Calculated properties

When a $\mathrm{Sc_{La}}$ center in hexagonal La$_{2}$O$_{3}$ (#164) (charge -1, spin 1/2, about Cs symmetry, nucleus: La with 7 O at 2.39 to 2.84 Å, 3.75 Å from the atom with the most spin, mean of 2 alike) is calculated with r2SCAN on HSE06 geometries (remark: hardly checked against measurements for such a metal; the cell is far too small for this state; the orbital term is left out, and may be large; the isotropic part lacks core polarization), the isotropic hyperfine constant a$_{iso}$ of ¹³⁹La is 4.71 MHz and the b(¹³⁹La) (A∥ = a$_{iso}$ + 2b) is 5.93 MHz.

When the ($\mathrm{P_{Si}}$–$\mathrm{F_{O}}$) defect complex in sinoite (Si$_{2}$N$_{2}$O) (charge -1, spin 1/2, about C1 symmetry, nucleus: N with 2 Si at 1.66 to 1.67 Å and 1 P at 2.13 Å, 2.13 Å from the atom with the most spin) is calculated with r2SCAN on HSE06 geometries (remark: this charge is never the stable one), the e²Qq/h (¹⁴N) is -1.83 MHz and the N↑ − N↓ in the atom's Voronoi cell is 0.125 electrons.

We ran LAK with a full core hole on r2SCAN geometries on an O atom (of a hydroxyl; neighbours Zn at 2.00 Å (which has 5 O), Zn at 2.00 Å (4 O), Zn at 2.02 Å (4 O); H at 1.022 Å; 1.02 Å from the defect) at interstitial H (charge +1; as a hydroxyl; nearest metals Zn at 2.4 Å, Zn at 2.4 Å, Zn at 2.4 Å, Zn at 2.5 Å and Zn at 2.5 Å) in In-Zn-O in the amorphous phase (In:Zn at. ratio 1:5) (1 eV broadening, energies calibrated against the measured ZnO peak) (remark: not checked against measurements; a learned potential made the glass) and found that its height of the only peak in the O K-edge absorption cross-section is 1.38 Mb.

When an O atom (bonded to 3 In and 1 Zn; 2.99 Å from the defect) at an O vacancy holding two H (charge 0; as two H on metals; the missing O was bonded to 2 In and 2 Zn; nearest metals Zn at 2.0 Å, In at 2.1 Å, Zn at 2.5 Å, In at 2.7 Å and In at 3.4 Å) in In-Zn-O in the amorphous phase (In:Zn at. ratio 1:1) is calculated with r2SCAN (remark: not checked against measurements; a learned potential made the glass; the structure isn't a minimum in HSE06; with the core hole its sign may differ), the ΔE$_{B}$(O 1s, initial state) with respect to the pristine-film O average is 0.08 eV and the O 1s binding energy shift without final-state effects, relative to the same atom in the absence of the defect is -0.26 eV.

We ran DLPNO-CCSD(T)/CBS//B3LYP-D4 plus ωB97M-V/SMD solvation on the aqueous reaction HCl + Cd(OH)(SH)(H2O)2 → H2S + CdCl(OH)(H2O)2 (undissociated molecules at 1 mol/L in pure water, no explicit solvent) (remark: checked against only a few measurements) and found that its free energy of reaction ΔG$_{r}$ (T = 25 °C) is -45.4 kJ/mol.

When an H atom (neighbours Zn at 1.62 Å (which has 3 O), Zn at 1.94 Å (4 O); nearest O at 2.39 and 2.67 Å) at an O vacancy holding one H (charge -1; as H on metal; the missing O was bonded to 2 In and 2 Zn; nearest metals In at 1.9 Å, Zn at 2.1 Å, Zn at 2.1 Å, In at 2.2 Å and Zn at 3.5 Å) in In-Zn-O in the amorphous phase (In:Zn at. ratio 1:2) is calculated with LAK on r2SCAN geometries (remark: such values missed their lab check, which had only other elements; a learned potential made the glass; it may ionize in a larger cell; metals trap two of the electrons, and in HSE06 such forms are almost never as stable as charge +1), the ²H quadrupole coupling constant C_Q is 0.066 MHz and the electric field gradient asymmetry parameter is 0.03.

We ran LAK ΔSCF on r2SCAN geometries on a Zn atom (neighbours O at 1.97, 1.99 and 2.03 Å; H at 1.54 Å; nearest metal Zn at 2.97 Å; 1.54 Å from the defect) at an O vacancy with one H 2.6 Å away (charge -1; as H on metal; the missing O was bonded to 2 In and 2 Zn; the metals nearest to the vacant site are In at 1.6 Å, In at 1.9 Å, Zn at 2.6 Å, Zn at 2.7 Å and Zn at 2.9 Å) in a-In–Ga–Zn–O with cation ratio In:Ga:Zn = 5:1:6 (remark: not checked against measurements; a learned potential made the glass; it may ionize in a larger cell; metals trap two of the electrons, and in HSE06 such forms are almost never as stable as charge +1; without the cell's charged background, about 0.2 eV higher per unit of positive charge) and found that its Zn 2p core-level binding energy shift relative to the Zn average in the defect-free film is 0.12 eV.

We ran rev-vdW-DF2 on an ordered monolayer of the phosphonic acid C8H19O3P (R-PO(OH)2 → RPO3H* + ½ H2, R = octyl) on bare Re(0001) substrate (surface density 5.08 molecules per nm², 1 in each cell) (remark: this kind of calculation missed its lab check; such changes were mostly too negative) and found that its work function shift ΔΦ on coating is -2.76 eV.